Computed values

La3O12TaV2 (space group C2/c) was studied in DFT (r2SCAN), where its incompressibility equals 121 GPa.